Simulation summary

C₈H₆CrO₃ (space group P2₁/c) | r2SCAN+rVV10 | shortest H–C bond length: 1.08 Å | shortest C–O bond length: 1.16 Å | shortest Cr–H bond length: 1.58 Å
Au1 La2 N1 (space group Pnma) | r2SCAN+rVV10 | shortest La–N bond length: 2.24 Å | shortest La–Au bond length: 3.11 Å
tetragonal potassium hexafluoroantimonate(V) (space group P4₂/mcm) | r²SCAN | shortest Sb–F bond length: 1.89 Å | shortest K–F bond length: 2.60 Å
sodium scandium tetrafluoride (NaScF₄) (space group P3₁) | r²SCAN | shortest Sc–F bond length: 2.02 Å | shortest Na–F bond length: 2.28 Å
Ge4 Mg1 Ni3 Y2 (space group P4̄m2) | r²SCAN | shortest Ni–Ge bond length: 2.32 Å | shortest Mg–Ge bond length: 2.56 Å | shortest Y–Ge bond length: 3.09 Å
Au1 Cs2 K1 O2 (space group P4₂/mnm) | r2SCAN+rVV10 | shortest Au–O bond length: 2.00 Å | shortest K–O bond length: 2.50 Å | shortest Cs–O bond length: 2.98 Å
Co3 Pt2 (space group Fdd2) | r²SCAN | first-neighbor distance r(Co–Co): 2.37 Å | shortest Co–Pt bond length: 2.54 Å
Cu4 Zn1 Zr1 (space group F4̄3m) | r²SCAN | first-neighbor distance r(Cu–Cu): 2.42 Å | shortest Cu–Zn bond length: 2.85 Å | shortest Zr–Cu bond length: 2.85 Å
Ag2 Rh1 Y3 (space group Cmmm) | r²SCAN | shortest Y–Rh bond length: 2.97 Å | shortest Y–Ag bond length: 3.04 Å
Y2Ir5B2 (space group R-3m) | r²SCAN | shortest Ir–B bond length: 2.15 Å | first-neighbor distance r(Ir–Ir): 2.68 Å | shortest Y–Ir bond length: 3.09 Å
Cs1 P2 S2 Se5 Y1 (space group C2) | r2SCAN+rVV10 | shortest P–S bond length: 2.02 Å | shortest P–Se bond length: 2.18 Å | shortest Y–S bond length: 2.75 Å | shortest Cs–Se bond length: 3.74 Å
Ta5 V1 W4 (space group P4/mmm) | r²SCAN | shortest Ta–W bond length: 2.77 Å | shortest Ta–V bond length: 2.78 Å